Calculations on Cs2KAg3C6 [C2/m] with PBEsol (remark: doubtful: it relaxed to a cell whose proportions differ from the given one's by over 8%) yield a total (electronic + ionic) dielectric constant of 7.5. Calculations on barium lutetium oxide (Ba3Lu4O9) [R3] ((10-10) in-plane biaxial strain of -2.4%) with r²SCAN yield an average in-plane normal stress (+ tensile, − compressive) of -5.769 GPa. Calculations on AgIn2Au intermetallic [I4mm] with HISS yield a computed band gap of 0.00 eV. With Stillinger-Weber (force field), we obtain for Cd2HgSSe2 [P3m1] a lowest optical phonon frequency at Γ (imaginary shown as negative) of 49.80 1/cm. With PET-OMAD-S (machine-learned potential), we obtain for CaIrAg [Imma] a shear modulus (VRH average) of 48.48 GPa, an isotropic Young's modulus in the Voigt–Reuss–Hill (VRH) scheme of 128.0 GPa, a Voigt-Reuss-Hill Poisson ratio ν_VRH of 0.320, a longitudinal wave speed c_L in a polycrystal of 4.277 km/s, a shear sound speed (polycrystalline) of 2.200 km/s and a θ_D from elastic constants of 275.9 K. Calculations on V2CGe [R-3m] with PBEsol yield a lowest optical phonon frequency at Γ (imaginary shown as negative) of 108.9 1/cm. Calculations on Li2MgSnTe4 [P2/m] with HSE06 yield a density of states within about 0.2 eV of the Fermi energy of 0.245 states/eV per atom. Calculations on SnSc2Se4 [R-3m] with HSE06 (remark: doubtful: it includes the strain energy of another functional's geometry) yield a formation enthalpy of -1.42 eV/atom.